Task: estimate the LAK result for ZnBi2O6 (zinc bismuth oxide) [No. 136] (+3% biaxial strain in the (001) plane).
Answer: strain energy 13.61 meV/atom and average in-plane normal stress (+ tensile, − compressive) 5.510 GPa

Task: estimate the DFT (PBEsol) result for titania [No. 152] (-2% biaxial strain in the (0001) plane).
Answer: strain along the (0001) plane normal -1.605 %

Task: estimate the PET-OMAD-S (machine-learned potential) result for WMoRu6 [P-6m2].
Answer: bulk modulus B0 304 GPa

Task: estimate the PBEsol+D3 result for PbSi3C2Ge2 [P3m1].
Answer: density of states within about 0.2 eV of the Fermi energy 0.178 states/eV per atom